Compound	Case	Functional	Remark	Result
V_O with added N near the a-HfO2/a-InGa3Zn2O8 interface	distance from interface 2 into the amorphous HfO2: 0.1 Å	HSE	one site in one model; a metastable level; the glass itself may hold the carrier; includes a wider rearrangement of the stack; this method missed its lab check	thermodynamic charge-state transition energy (+3/+2) measured from the valence band top of amorphous InGa3Zn2O8 1.98 eV; thermodynamic charge-state transition energy (+2/+1) measured from the valence band top of amorphous InGa3Zn2O8 1.91 eV
O interstitial near the amorphous Al2O3/amorphous InGa3Zn2O8 interface	z = 2.9 Å into a-Al2O3 (z = 0 at interface 2), nearest bonded atoms 4 Al at q = +2 and 3 Al at q = -2	TASK	one site in one model; one charge is only metastable; the glass itself may hold the carrier; the same calculation in HSE06 missed its lab check	thermodynamic charge-state transition energy (+1/0) measured from the valence band top of amorphous InGa3Zn2O8 -0.60 eV